Simulation summary

Task: estimate the PET-OMat-S (machine-learned potential) result for the (100) surface of PbGeSSe (Pmn21) (8.0 Å film).
Answer: surface energy 0.18 J/m2

Task: estimate the PBEsol result for the (0 0 1) facet of HILi2O (Pnma, #62) (13.0 Å film).
Answer: surface energy 0.22 J/m2

Task: estimate the PET-MAD-S 1.6 (machine-learned potential) result for the (11-20) surface of AlCu (P-6m2) (5.6 Å film).
Answer: surface energy 1.34 J/m2

Q: What does PBEsol give for the (001) surface of HfGe2 (Cmcm) (9.4 Å film)?
A: The surface energy is 1.37 J/m2.

Task: estimate the r2SCAN result for the (1 1 0) facet of fluorite-type H2La (5.9 Å film) (remark: doubtful: it includes the strain energy of another functional's geometry).
Answer: surface energy 0.95 J/m2

Q: What does LDA give for the (11-20) facet of Ge2PbSi (P3m1, #156) (8.3 Å film)?
A: The surface energy is 0.86 J/m2.

Task: estimate the PBEsol result for the (11-20) facet of MoNaO2 (R-3m, #166) (5.7 Å film).
Answer: surface energy 0.98 J/m2

Q: What does PBE give for the (11-20) facet of Al2CO (P-6m2, #187) (8.7 Å film)?
A: The surface energy is 1.19 J/m2.